Computed values

ordered Cs3In0.5Ga0.5Sb2 in P21/m
functional: DFT-r2SCAN
bulk elastic modulus: 11 GPa

AlV3O6F2 in C2/m
functional: r2SCAN+U
bulk elastic modulus: 140 GPa

tetragonal SiS2 in I-42d
functional: r2SCAN+rVV10
bulk elastic modulus: 33 GPa

Cs2NaPt3RhTe6 in R-3m
functional: r2SCAN+rVV10
bulk elastic modulus: 35 GPa

SiNOF5 in P1
functional: r2SCAN+rVV10
bulk elastic modulus: 18 GPa

magnesium titanium nitride Mg3Ti5N8 in R-3m
functional: DFT-r2SCAN
bulk elastic modulus: 241 GPa

Tc3Ni in I4/mmm
functional: DFT-r2SCAN
bulk elastic modulus: 303 GPa

nickel zirconium sulfide Ni2Zr3S6 in P31m
functional: r2SCAN+rVV10
bulk elastic modulus: 95 GPa

yttrium rhodium silicide YRh2Si2 in I4/mmm
functional: DFT-r2SCAN
bulk elastic modulus: 165 GPa

vanadium chromium carbide V2Cr2C3 in Cmcm
functional: DFT-r2SCAN
bulk elastic modulus: 249 GPa

yttrium cobalt oxide YCo3O6 in C2/m
functional: DFT-r2SCAN
bulk elastic modulus: 171 GPa

BaNi2F6 in Pnma
functional: r2SCAN+U
bulk elastic modulus: 77 GPa

lutetium nickel arsenide LuNiAs in F-43m
functional: DFT-r2SCAN
bulk elastic modulus: 118 GPa

nickel beryllium silicide Ni2Be3Si in R-3m
functional: DFT-r2SCAN
bulk elastic modulus: 172 GPa

Zr2H3Se in P-3m1
functional: DFT-PBEsol
bulk elastic modulus: 58 GPa

Nd3Ni2B2N3 in I4/mmm
functional: DFT-r2SCAN
bulk elastic modulus: 168 GPa

cadmium telluride CdTe3 in Im-3m
functional: DFT-r2SCAN
bulk elastic modulus: 52 GPa

Ca2Y6SbSe7 in P63/mmc
functional: DFT-r2SCAN
bulk elastic modulus: 70 GPa

scandium gallium rhodium oxide ScGa2RhO6 in P-1
functional: DFT-r2SCAN
bulk elastic modulus: 170 GPa

ZrCoSn intermetallic in P-62m
functional: DFT-r2SCAN
bulk elastic modulus: 141 GPa

K2AgAu intermetallic in Pmma
functional: r2SCAN+rVV10
bulk elastic modulus: 17 GPa

AgCrP2S6 in R3
functional: DFT-r2SCAN
bulk elastic modulus: 40 GPa

RuOsIr4Zn2Ga4Ge4 in Pnn2
functional: DFT-r2SCAN
bulk elastic modulus: 181 GPa

ordered MgTe0.5S0.5 in I-42d
functional: r2SCAN+rVV10
bulk elastic modulus: 49 GPa

Be3P2Se2 in I41/amd
functional: r2SCAN+rVV10
bulk elastic modulus: 88 GPa

rubidium copper osmium oxide Rb2CuOsO6 in I4/mmm
functional: r2SCAN+U
bulk elastic modulus: 70 GPa

Ba3Zn2Ga4 intermetallic in P-62m
functional: DFT-r2SCAN
bulk elastic modulus: 39 GPa

HfNb4Mo intermetallic in P4/mmm
functional: DFT-PBEsol
bulk elastic modulus: 175 GPa

CuBe4CoO6 in R-3m
functional: r2SCAN+U
bulk elastic modulus: 216 GPa

Zn2CoMn9N12 in P3m1
functional: DFT-r2SCAN
bulk elastic modulus: 159 GPa

LiZnTiVN4 in Pc
functional: DFT-r2SCAN
bulk elastic modulus: 137 GPa

NaHTe in P21/m
functional: r2SCAN+rVV10
bulk elastic modulus: 17 GPa